Task: estimate the HISS result for oxygen vacancy (V_O) close to the interface between amorphous La2O3 and amorphous HfO2 (1.2 Å into the amorphous La2O3 from interface 1, at a site bonded to 1 Hf + 3 La) (remark: one site in one model; the same calculation in HSE06 missed its lab check).
Answer: transition level above valence band of amorphous La2O3 (+1/0) 4.12 eV

Q: What does HSE06 give for oxygen vacancy (V_O) close to the interface between amorphous La2O3 and amorphous SiO2 (0.5 Å into the amorphous La2O3 from interface 1) (remark: one site in one model; the defect moves or rebonds away from this site; a lower state of another sort isn't counted; a lower structure may be missing; this method missed its lab check)?
A: The transition level above valence band of amorphous La2O3 (+2/+1) is 1.53 eV.